Simulation summary

- Pd2Ag7 (P-31m), (10-10) slab, 12.8 Å film: r2SCAN (remark: doubtful) density of states N(E) averaged over approximately EF ± 0.2 eV 0.368 states/eV per atom
- tetragonal U3Si, (101) slab, 4.8 Å film: PBEsol+SOC density of states N(E) averaged over approximately EF ± 0.2 eV 2.948 states/eV per atom
- ZrAuGa, (110)-oriented film, about 13 Å thick, with Tl for the outermost Ga: BEEF-vdW density of states N(E) averaged over approximately EF ± 0.2 eV 0.642 states/eV per atom
- Rh2B (Pnma), (010) slab, 5.7 Å film: HISS+SOC density of states N(E) averaged over approximately EF ± 0.2 eV 0.349 states/eV per atom
- Hf2AgCu (P4mm), (110) slab, 11.7 Å film: PBEsol density of states N(E) averaged over approximately EF ± 0.2 eV 0.598 states/eV per atom
- SrNi2Si2N (I4/mmm): vdW-DF2 density of states N(E) averaged over approximately EF ± 0.2 eV 0.337 states/eV per atom
- Ca3Mg3In2Ga (P-62m), (10-10) slab, 13.7 Å film: HSE06 (remark: doubtful) density of states N(E) averaged over approximately EF ± 0.2 eV 0.449 states/eV per atom
- VIr3In2 (P4/mmm), (110) slab, 8.2 Å film: r2SCAN density of states N(E) averaged over approximately EF ± 0.2 eV 0.653 states/eV per atom
- Fe2O3 (R-3c): r2SCAN density of states N(E) averaged over approximately EF ± 0.2 eV 0.913 states/eV per atom, spin polarisation of the electronic states near the Fermi level -33.50 %, largest atomic spin magnetic moment 3.038 μB [experiment: Fe2O3 (α, corundum, R-3c): ordered moment 5 μB (for Fe)]
- ScNiSn (Pnma), (100) slab, 6.6 Å film: PBEsol density of states N(E) averaged over approximately EF ± 0.2 eV 0.899 states/eV per atom
- Ni4Au3 (I4/mmm), (001) slab, 12.1 Å film: r2SCAN density of states N(E) averaged over approximately EF ± 0.2 eV 0.807 states/eV per atom, spin polarisation of the electronic states near the Fermi level -65.11 %, largest atomic spin magnetic moment 0.814 μB
- Nb10C7 (C2/m), (110) slab, 9.7 Å film: HSE06 density of states N(E) averaged over approximately EF ± 0.2 eV 0.365 states/eV per atom
- RuRh8 (I4/mmm): PBEsol density of states N(E) averaged over approximately EF ± 0.2 eV 1.097 states/eV per atom, isotropic shear modulus μ (Hill approximation) 184.2 GPa, polycrystalline Young's modulus (Hill) 459.0 GPa, second-order elastic constant C11 565.8 GPa, second-order elastic constant C12 128.3 GPa, second-order elastic constant C13 208.8 GPa
- Sc2Ni6Si, (100)-oriented film, about 8 Å thick (on the ordered crystal's own axes): vdW-DF-cx density of states N(E) averaged over approximately EF ± 0.2 eV 0.665 states/eV per atom
- Ca2AgIn (Fm-3m): HSE06 density of states N(E) averaged over approximately EF ± 0.2 eV 0.514 states/eV per atom, mean magnitude of the group velocity on the Fermi surface 7.793 10⁵ m/s
- Ni3GeSi2 (P21/m), (100) slab, 11.4 Å film: r2SCAN+rVV10 density of states N(E) averaged over approximately EF ± 0.2 eV 0.335 states/eV per atom